DFT results

| formula | space group | case | functional | remark | surface energy [J m-2] |
|---|---|---|---|---|---|
| Co2ScBSi (100) surface | I4mm, No. 107 | 7.2 Å film | vdW-DF2 | doubtful: it includes the strain energy of another functional's geometry | 2.1 |
| NiAuSb (110) surface | F-43m, No. 216 | 6.4 Å film | r2SCAN+rVV10 | - | 1.2 |
| AgBr3 (10-10) surface | R-3m, No. 166 | 12.1 Å film | r²SCAN | - | 0.1 |
| HfNi2Si (001) surface | Pmma, No. 51 | 6.0 Å film | vdW-DF-cx | doubtful: it includes the strain energy of another functional's geometry | 3.1 |
| MgPdAu6 | Fmmm | (110) surface, 11.7 Å film | r²SCAN | - | 1.0 |
| Ni2TiHf2 (001) surface | Immm, No. 71 | 8.4 Å film | GGA-PBEsol | - | 2.3 |
| Ta2Se3 (110) surface | P2_1/m, No. 11 | 5.9 Å film | DFT-LDA | doubtful: it includes the strain energy of another functional's geometry | 0.6 |
| Ir5Co4 | I4/mmm | (100) surface, 7.8 Å film | GGA-PBEsol | not the ground state | 3.1 |
| Pt4Ca3Si2 (010) surface | C2/m, No. 12 | 6.4 Å film | SevenNet-0 (machine-learned potential) | - | 1.0 |
| W5Ta (110) surface | C2/m, No. 12 | 12.0 Å film | GGA-PBEsol | - | 4.0 |
| AlCu3Pt4 (100) surface | C2/m, No. 12 | 5.9 Å film | PET-OMat-S (machine-learned potential) | - | 1.8 |
| CsHS2O7 (010) surface | P-1, No. 2 | 7.6 Å film | SevenNet-0+D3(BJ) (machine-learned potential) | - | 0.2 |
| In3Ti3Sc (0001) surface | P6_3/m, No. 176 | 7.0 Å film | GGA-PBEsol | - | 1.4 |
| La2Ir2Pt2P3 | I-4m2 | (100) surface, 6.1 Å film | PET-MAD-S 1.6 (machine-learned potential) | - | 1.4 |
| NaRbO (100) surface | P4/nmm, No. 129 | 6.1 Å film | WC | doubtful: it includes the strain energy of another functional's geometry | 0.4 |
| VIr2 | I41/amd | (001) surface, 5.8 Å film | r2SCAN+D3(BJ)-ATM | - | 3.8 |
| TiVInC | P63mc | (11-20) surface, 4.6 Å film | MACE-MPA-0 (machine-learned potential) | - | 2.0 |
| V3Ti2C4 (001) surface | C2/m, No. 12 | 6.3 Å film | HSE | doubtful: it includes the strain energy of another functional's geometry | 2.4 |
| AlNiMoTa (110) surface | F-43m, No. 216 | 6.5 Å film | MACE-MPA-0 (machine-learned potential) | - | 1.9 |
| VB (110) surface | I4_1/amd, No. 141 | 5.3 Å film | MACE-MPA-0 (machine-learned potential) | - | 3.4 |
| GaMg2Ba2 (010) surface | C2/c, No. 15 | 11.1 Å film | r²SCAN | - | 0.6 |
| ZnCaP (110) surface | C2/m, No. 12 | 14.9 Å film | r²SCAN | - | 1.2 |
| HfZr3S6 | C2/m | (010) surface, 5.3 Å film | r²SCAN | - | 0.7 |
| Ni2PdPt (11-20) surface | R3m, No. 160 | 8.0 Å film | r²SCAN | - | 2.0 |